HSE06 gives monoclinic Y4Si3GeO14 [Pm] (remark: doubtful: it includes the strain energy of another functional's geometry) a mixing energy relative to Y2Si2O7 and Y2Ge2O7 in the P21/m structure of 3.435 meV atom⁻¹.
HSE06 gives monoclinic Y4SiGe3O14 [Pm] (remark: doubtful: it includes the strain energy of another functional's geometry) a mixing energy relative to Y2Si2O7 and Y2Ge2O7 in the P21/m structure of 1.942 meV atom⁻¹.